Q: What does HSE06 on r2SCAN geometries give for an In atom (neighbours O at 2.10, 2.13, 2.19, 2.26 and 2.55 Å; H at 1.78 Å; nearest metal Ga at 3.01 Å; 1.78 Å from the defect) at an O vacancy holding two H (charge 0; as two H on metals; the missing O was bonded to 2 In and 1 Ga; nearest metals Ga at 1.8 Å, In at 2.3 Å, Zn at 2.8 Å, In at 2.9 Å and Zn at 3.5 Å) in amorphous InGaZnO4 (cooled at 270 K/ps) (remark: such values missed their lab check, which had only other elements; a learned potential made the glass; includes a lasting rearrangement of the glass)?
A: The C_Q (e²qQ/h) of ¹¹⁵In is 368 MHz and the quadrupolar asymmetry parameter ηQ is 0.85.